DFT results

compound, theory, transition-state energy relative to the adsorbed reactant [eV]
the reaction CH3CCHC* → CH2CCHC* + H* on Ru(10-15), RPBE//rev-vdW-DF2, 0.67